[r2SCAN] tetragonal GaTiO3F (space group No. 83): magnetic moment = 0.0 Bohr magnetons per atom
[HSE06] monoclinic Sr2HfTiO6 (space group No. 14): magnetic moment = 0.0 Bohr magnetons per atom
[r2SCANh] orthorhombic ScAsS (space group No. 62): magnetic moment = 0.0 Bohr magnetons per atom
[r2SCAN+rVV10] orthorhombic Y2ZnSe4 (space group No. 62): magnetic moment = 0.0 Bohr magnetons per atom